{"compound": "CdHgZn6Te8", "space_group": "Cm", "system": "-1.5% uniaxial strain along [010]", "method": "r2SCAN meta-GGA", "longest distance from Cd to its first shell of neighbours [Å]": 2.816, "mean transverse strain [%]": 0.422}
{"compound": "H2CdF4", "space_group": "C2/m, #12", "system": "under an applied pressure of 2.5 GPa", "method": "DFT (PBEsol)", "longest distance from Cd to its first shell of neighbours [Å]": 2.340, "change in volume [%]": -5.847}